ZnGaInO4 in P2/m, No. 10, N(O), Ga and Zn ordered in rows, charge 0, spin 1/2, on the O site with 2 Ga and 2 Zn at a mean 2.03 Å, about Cs symmetry, nucleus: Zn with 4 O at 1.95 to 1.99 Å, 2.5 Å from the atom with the most spin
functional: PBEsol on HSE06 geometries
remark: the isotropic part lacks core polarization
isotropic hyperfine coupling constant of ⁶⁷Zn: -12.8 MHz
⁶⁷Zn dipolar hyperfine coupling T (A∥ = a_iso + 2T): 3.67 MHz

ZnO, V(Zn), charge +1, spin 3/2, about C3v symmetry, nucleus: Zn with 4 O at 1.96 to 1.98 Å, 4.84 Å from the atom with the most spin, mean of 6 alike
functional: DD-PBE0 on HSE06 geometries
remark: the isotropic part lacks core polarization
isotropic hyperfine coupling constant of ⁶⁷Zn: -0.56 MHz
⁶⁷Zn dipolar hyperfine coupling T (A∥ = a_iso + 2T): 0.10 MHz

Si2N2O in Cmc21, Zn on Si's site, charge -1, spin 1/2, about C1 symmetry, nucleus: Zn with 1 O at 1.85 Å and 3 N at 1.91 to 2.03 Å, part of the defect, 2.03 Å from the atom with the most spin
functional: HSE
remark: the isotropic part lacks core polarization
isotropic hyperfine coupling constant of ⁶⁷Zn: -15.3 MHz
⁶⁷Zn dipolar hyperfine coupling T (A∥ = a_iso + 2T): -3.06 MHz

Si, Al(Si)-Zn(Si) associate, charge 0, spin 1/2, about Cs symmetry, nucleus: Zn with 3 Si at 2.32 to 2.39 Å and 1 Al at 2.88 Å, part of the defect, 2.39 Å from the atom with the most spin
functional: HSE
remark: the cell is far too small for this state; the isotropic part lacks core polarization
isotropic hyperfine coupling constant of ⁶⁷Zn: -16.9 MHz
⁶⁷Zn dipolar hyperfine coupling T (A∥ = a_iso + 2T): 8.47 MHz